DFT results

| compound | space group | case | functional | remark | b-axis κ_L at 300 K (r2SCAN+U, phonon BTE, one element's mass altered) [W/mK] | c-axis lattice thermal conductivity at 300 K from the Boltzmann transport equation in r2SCAN+U with the atomic mass of one element modified [W/mK] |
|---|---|---|---|---|---|---|
| KMn3O6 | Cm, no. 8 | temperature: 300, mass of: K, mass: 1.0 | Boltzmann equation in r²SCAN+U, with K's mass set to 1 | without scattering by spins | 33.64 | 4.27 |
| spinel CoMn2O4 | - | temperature: 300, mass of: Co, mass: 24.3 | Boltzmann equation in r²SCAN+U, with Co's mass set to 24.3 | without scattering by spins | 23.28 | 14.37 |
| ErCrTeO6 | P-31c | temperature: 300, mass of: Er, mass: 88.9 | Boltzmann equation in r²SCAN+U, with Er's mass set to 88.9 | without scattering by spins | 14.82 | 10.25 |
| Mg8Mn3O11 | R-3m, no. 166 | temperature: 300, mass of: Mn, mass: 24.3 | Boltzmann equation in r²SCAN+U, with Mn's mass set to 24.3 | without scattering by spins | 22.63 | 20.29 |
| MgFeGaO4 | P4122 | temperature: 300, mass of: Mg, mass: 300.0 | Boltzmann equation in r²SCAN+U, with Mg's mass set to 300 | without scattering by spins | 13.97 | 15.56 |
| CuCrO2 | R-3m | temperature: 300, mass of: O, mass: 27.0 | Boltzmann equation in r²SCAN+U, with O's mass set to 27 | without scattering by spins | 54.66 | 56.17 |
| NiMnSb2O6 | C2/c, no. 15 | temperature: 300, mass of: Sb, mass: 209.0 | Boltzmann equation in r²SCAN+U, with Sb's mass set to 209 | without scattering by spins | 3.83 | 5.33 |
| Ga4V2O9 | P-3c1, no. 165 | temperature: 300, mass of: V, mass: 69.7 | Boltzmann equation in r²SCAN+U, with V's mass set to 69.7 | without scattering by spins | 5.04 | 8.59 |